Computed values

We ran DFT (r2SCAN) on CaNi2Si2 [I4/mmm] and found that its field gradient Vzz (Ca) is -0.67 ×10²¹ V/m², its field gradient's asymmetry (Ca) is 0.00, its quadrupole coupling size (Ca) is 0.663 MHz, its highest NQR line (Ca) is 0.142 MHz, its field gradient Vzz (Ni) is -0.48 ×10²¹ V/m² and its field gradient's asymmetry (Ni) is 0.00.

When NiCo3As3S5 [R3] is calculated with DFT (r2SCAN), the plasma frequency is 1.84 eV, the rms Fermi velocity is 2.57 ×10⁵ m/s, the resistivity times mean free path is 41.9 ×10⁻¹⁶ Ω m², the lowest plasma frequency is 1.82 eV, the highest plasma frequency is 1.86 eV and the resistivity times mean free path along best axis is 41.0 ×10⁻¹⁶ Ω m².